crystal; symmetry; theory; remark; result
Zr2GeC; R3m; HISS; -; "C13 87.88 GPa; C33 302.7 GPa; C44 100.6 GPa; Poisson's ratio (Hill) 0.228; polycrystalline longitudinal sound velocity 6.599 km s⁻¹; speed of sound (shear waves, polycrystal) 3.917 km s⁻¹"
orthorhombic Ti2NbAl5; Pmm2; HSE06; -; elastic Debye temperature θD 599.1 K
RbKPtH2; R3m; EV93; -; me* 0.75 mₑ
monoclinic BaSrHf3S8; Cm; vdW-DF-cx; doubtful: it includes the strain energy of another functional's geometry; energy of mixing ΔE_mix (reference states: Sr2Hf3S8 and Ba2Hf3S8, both in space group C2/m) 3.830 meV per atom